First-principles data

| formula | symmetry | case | theory | result |
|---|---|---|---|---|
| PtTiNb2S8 | P3m1 | neutral Pt-on-S antisite (site 5 of 8), simulation box of 36 atoms | r²SCAN+D3(BJ)-ATM+SOC | near-Fermi-level density of states (DOS, window half-width ≈ 0.4 eV) 0.389 states/eV per atom |
| Ti2Mo3Si4 | P2_1/c | - | r²SCAN | near-Fermi-level density of states (DOS, window half-width ≈ 0.4 eV) 0.649 states/eV per atom |
| Mg2WRh3 | P4/mmm | Pb substituting for Mg, 1 in 8 | vdW-DF3-opt1 | near-Fermi-level density of states (DOS, window half-width ≈ 0.4 eV) 0.588 states/eV per atom |
| Ni3Bi2Se2 | I2_13 | S dopant on a Se site, 1 in every 8 substituted | r²SCAN | near-Fermi-level density of states (DOS, window half-width ≈ 0.4 eV) 0.316 states/eV per atom |
| ZrFe3Ge2 | P6_3/mmc | neutral Fe vacancy (14-fold site), simulation box of 36 atoms | PBEsol | near-Fermi-level density of states (DOS, window half-width ≈ 0.4 eV) 0.731 states/eV per atom; spin polarisation of the electronic states near the Fermi level -23.68 %; maximum spin magnetic moment on a single atom 2.558 μ_B |
| La4GePTe2 | P2/m | Se dopant on a P site, 1 in every 4 substituted | LDA | near-Fermi-level density of states (DOS, window half-width ≈ 0.4 eV) 0.342 states/eV per atom |
| TiRh3 | Pm-3m | Mo dopant on a Rh site, 1 in every 24 substituted | HSE06 | near-Fermi-level density of states (DOS, window half-width ≈ 0.4 eV) 0.525 states/eV per atom |
| MgLa2CoC | P4/mmm | Si dopant on a C site, 1 in every 6 substituted | r²SCAN | near-Fermi-level density of states (DOS, window half-width ≈ 0.4 eV) 0.668 states/eV per atom |
| In3Ga3P2Sb4 | Cm | Pb dopant on an In site (site 1 of 3), 1 in every 9 substituted | mBEEF | near-Fermi-level density of states (DOS, window half-width ≈ 0.4 eV) 0.127 states/eV per atom |
| A15 V3Ir | - | Pt dopant on a vanadium site, 1 in every 24 substituted | r²SCAN+SOC | near-Fermi-level density of states (DOS, window half-width ≈ 0.4 eV) 0.778 states/eV per atom |
| Nb14WFe | P4/mmm | neutral Nb vacancy (site 2 of 5), simulation box of 32 atoms | r²SCAN | near-Fermi-level density of states (DOS, window half-width ≈ 0.4 eV) 1.016 states/eV per atom |
| MoReS3Te | Pm | - | HSE06 | near-Fermi-level density of states (DOS, window half-width ≈ 0.4 eV) 0.311 states/eV per atom |